When the reaction Al-O + NH3 → Al-NH2 + H-O of one molecule with one Al-O bond in Zr$_2$Al$_2$O$_7$ (amorphous) (local environment of one typical 1.78 Å bond: 5 O around the attacked Al, 2 Al and 1 Zr around the leaving O, whose remaining bonds make 95° and 136° with that bond) is calculated with rev-vdW-DF2 on r2SCAN+rVV10 geometries (remark: barely checked against measurements; a learned potential made the glass; other bonds change too; probably about 0.2 eV too low, to judge by coupled cluster on molecules; the search is unsure in glasses with a metal; the attacked bond doesn't fully break; includes a lasting rearrangement of the glass), the TS energy (relative to the isolated molecule and bare glass) is 3.07 eV.
We ran r2SCAN+rVV10 on r2SCAN geometries on an extra In atom in hydrogenated amorphous silicon carbide (SiC:H) with 42% H (mean over cells' lowest sites) (remark: not checked against measurements; the glass is a bond-switching model) and found that its charge-state transition level (0/+) referenced to the VBM is 1.51 eV.
We ran r2SCAN+rVV10//rev-vdW-DF2 on the sublimation 1/2 Ga2(mmp)2Cl4(s) → GaC5Cl2H11O2(g) (molecular solid, P21/c, 2 f.u. per primitive cell) (remark: the same calculation in rev-vdW-DF2 missed its lab check on differences between like compounds) and found that its magnitude of the static lattice energy (vibrations neglected) is 162.8 kJ mol⁻¹ and its sublimation enthalpy ΔH$_{sub}$ at 298 K is 156.9 kJ mol⁻¹.
When interstitial H in amorphous In-Ga-Zn oxide (In:Ga:Zn = 2:3:1) (174-atom sample no. 1, Fermi level at the conduction band minimum, against ½H2) is calculated with r2SCAN (remark: a learned potential made the glass; not checked against measurements), the E$_f$ at the most stable site (q = +1) is -1.02 eV and the formation energy at the energetically preferred site for net charge -1, taking only the hydride form for the -1 state is 0.92 eV.